ZrO2(-111) (monoclinic phase, bare surface), ligand transfer O* + CCl4 → O-CCl3* + Cl*, which hands Cl to a top Zr atom (originally bonded to 6 O), 1.33 nm^2 surface supercell / HSE06-D3(BJ)//r2SCAN+rVV10 (remark: not checked against measurements) / adsorption energy of the unreacted molecule (negative = exothermic): -0.88 eV
amorphous InGaZnO4 with 6.9 OH groups per square nanometer, reaction O-Si(SiCl3)Cl2* + H2O → O-Si(SiCl3)Cl(OH)* + HCl (co-reactant's ligand exchange; following O-H* + Si2Cl6 → O-Si(SiCl3)Cl2* + HCl; the grafted Si is bonded to one O of the surface; SiCl3 = trichlorosilyl), periodic surface cell, 1.16 nm² / ωB97M-V//r2SCAN+rVV10 (remark: not checked against measurements; one patch of a glass that a learned potential made) / precursor-state adsorption energy before reaction (negative = bound): -0.71 eV / reaction energy ΔE, separated reactants → separated products: -0.15 eV / reaction energy at the most stable site found, from separated reactants to separated products: -0.31 eV / E_rxn with the gaseous product still adsorbed, relative to the separated reactants: -0.42 eV / E_des (product): 0.28 eV
(100)-(2×1) Si0.5Ge0.5 with one F on each dimer atom, etch step (*Ge)2SiF2 + HF(g) → (*Ge)SiF3 + *GeH (HF breaking the Si-Ge back bond; once the site has reacted with 1 F2), site with one Si atom initially bonded to two F (1.58, 1.59 Å) and two Ge (2.37, 2.37 Å), 1.22 nm² surface cell / HSE06-D3(BJ)//r2SCAN+rVV10 with a CCSD(T) cluster correction (remark: not checked against measurements; one random arrangement of the alloy) / adsorption energy of the unreacted molecule (negative = exothermic): -0.40 eV / ΔE from the separated reactants to the product: -1.02 eV
α-quartz SiO2(0001) with a geminal silanol density of 9.7 nm⁻², etch step (*O)2SiF2 + H2S(g) → (*O)SiF2(SH) + *OH (H2S breaking the Si-O back bond), supercell cross-section 1.44 nm² / HSE06-D3(BJ)//r2SCAN+rVV10 (remark: not checked against measurements) / adsorption energy of the pre-reaction complex (negative if exothermic): -0.52 eV / reaction energy ΔEr (product relative to isolated reactants): 0.39 eV
NH2/NH-terminated β-Si3N4(0001) (6.0 NH2/nm², 6.0 NH/nm²), etch step (*N)2(*NH)SiF + HF(g) → (*N)2SiF2···*NH2 (HF adding across the Si-N back bond (to *NH); biaxially strained by -2%), supercell cross-section 1.44 nm² / HSE06-D3(BJ)//r2SCAN+rVV10 with a ωB97M-V cluster correction (remark: not checked against measurements) / adsorption energy of the pre-reaction complex (negative if exothermic): -0.45 eV / reaction energy ΔEr (product relative to isolated reactants): 0.26 eV
otherwise H-terminated Si(001)-(2×1), reaction SiF4(g) → SiF3* + F* (dissociative adsorption) at the two atoms of one dimer (bare Si and bare Si), slab area 2.36 nm² per cell / rev-vdW-DF2//r2SCAN+rVV10 (remark: not checked against measurements) / energy of adsorption of the unreacted species (exothermic taken as negative): -0.24 eV / ΔE_rxn (separated reactants → product): -1.88 eV
monolayer MoS2, with one top S in 16 missing, etch step NF3(g) → F (on 2 Mo) + NF2 (near the surface, with no covalent bond to it) (NF3 breaking its N-F bond), 1.40 nm² cell / rev-vdW-DF2//r2SCAN+rVV10 (remark: not checked against measurements) / adsorption energy of the pre-reaction complex (negative if exothermic): -0.18 eV
uncovered amorphous HfO2 surface, ligand transfer O* + Hhfac → O-H* + hfac*, which hands hfac to a top Hf atom (originally bonded to 5 O), 1.19 nm^2 surface supercell / r2SCAN+rVV10 (remark: not checked against measurements; one patch of a glass that a learned potential made) / adsorption energy of the unreacted molecule (negative = exothermic): -1.71 eV / ΔE from the separated reactants to the product: -3.31 eV
fluorinated β-Ga2O3(010) with 11.6 F/nm², ligand transfer F* + Ga(CH3)3 → CH3* + GaF(CH3)2, which hands CH3 to a top Ga atom (originally bonded to 3 F and 2 O), 1.37 nm^2 surface supercell / rev-vdW-DF2//r2SCAN+rVV10 (remark: not checked against measurements; a ligand has nearly transferred in the adsorbed state; the surface is metastable, as it has a lower form) / adsorption energy of the unreacted molecule (negative = exothermic): -1.11 eV
clean germanium (001) 2×1 surface under an equibiaxial in-plane strain of −3.0%, reaction SiH2Cl2(g) → SiHCl2* + H* (dissociative adsorption) at the two atoms of one dimer (bare Ge and bare Ge), periodic surface cell, 2.41 nm² / HSE06-D3(BJ)//r2SCAN+rVV10 (remark: not checked against measurements) / precursor-state adsorption energy before reaction (negative = bound): -0.59 eV / ΔE_rxn from the separated reactants to the product: -1.91 eV
clean GaN(11-20), reaction SiH2Cl2(g) → SiH2Cl* + Cl* (dissociative adsorption; SiH2Cl goes to the N atom and Cl to the Ga atom) at two bonded surface atoms (bare Ga and bare N), 1.14 nm² cell / r2SCAN+rVV10 (remark: not checked against measurements) / energy of adsorption of the unreacted species (exothermic taken as negative): -1.18 eV / ΔE_rxn (separated reactants → product): -2.52 eV
(001) SnF4 surface, ligand transfer F* + SiCl2(CH3)2 → Cl* + SiFCl(CH3)2, which hands Cl to a top Sn atom (originally bonded to 6 F), 1.65 nm^2 surface supercell / ωB97M-V//r2SCAN+rVV10 (remark: not checked against measurements) / adsorption energy of the unreacted molecule (negative = exothermic): -0.35 eV / overall reaction energy, separated reactants to separated products: -0.82 eV / energy change from the separated reactants to the products as adsorbed, desorption not included: -1.29 eV / reaction energy of the product desorption step: 0.47 eV
H-passivated 4H-SiC(0001), reaction SiCl2(g) + H* → SiHCl2* (insertion in a surface bond) at a surface Si atom, periodic surface cell, 0.98 nm² / r2SCAN+rVV10 (remark: not checked against measurements) / precursor-state adsorption energy before reaction (negative = bound): -0.32 eV / ΔE_rxn from the separated reactants to the product: -1.33 eV
clean Si(001)-2x1, reaction SiH4(g) → SiH3* + H* (dissociative adsorption; SiH3 goes to the P atom and H to the Si atom) at the two atoms of one dimer (bare Si and bare P), periodic surface cell, 2.36 nm² / rev-vdW-DF2//r2SCAN+rVV10 (remark: not checked against measurements) / precursor-state adsorption energy before reaction (negative = bound): -0.14 eV / ΔE_rxn from the separated reactants to the product: -1.48 eV
hydroxyl-terminated α-Al2O3(0001), 15.3 bridging OH per nm², reaction O-H* + MoOCl4 → O-MoOCl3* + HCl (first ligand exchange), periodic surface cell, 1.37 nm² / HSE06-D3(BJ)//r2SCAN+rVV10 (remark: not checked against measurements) / precursor-state adsorption energy before reaction (negative = bound): -1.01 eV / reaction energy ΔE, separated reactants → separated products: -0.51 eV / reaction energy at the most stable site found, from separated reactants to separated products: -1.05 eV / E_rxn with the gaseous product still adsorbed, relative to the separated reactants: -1.07 eV / E_des (product): 0.56 eV
(0001) LaF3 surface, ligand transfer F* + SiCl2(CH3)2 → Cl* + SiFCl(CH3)2, which hands Cl to a top La atom (originally bonded to 9 F), 1.33 nm^2 surface supercell / RPBE//r2SCAN+rVV10 (remark: not checked against measurements) / adsorption energy of the unreacted molecule (negative = exothermic): 0.27 eV
clean (111) surface of bixbyite In2O3, ligand transfer O* + COF2 → O-COF* + F*, which hands F to a top In atom (originally bonded to 5 O), 1.78 nm^2 surface supercell / HSE06-D3(BJ)//r2SCAN+rVV10 (remark: not checked against measurements) / adsorption energy of the unreacted molecule (negative = exothermic): -1.42 eV / ΔE from the separated reactants to the product: -1.36 eV
AlOF in amorphous form, ligand transfer F* + SiCl4 → Cl* + SiFCl3, which hands Cl to a top Al atom (originally bonded to 4 F and 2 O), 1.39 nm^2 surface supercell / rev-vdW-DF2//r2SCAN+rVV10 (remark: not checked against measurements; one site of one small amorphous model; the starting site has a lower form) / adsorption energy of the unreacted molecule (negative = exothermic): -0.41 eV / overall reaction energy, separated reactants to separated products: -0.16 eV / energy change from the separated reactants to the products as adsorbed, desorption not included: -0.72 eV / reaction energy of the product desorption step: 0.57 eV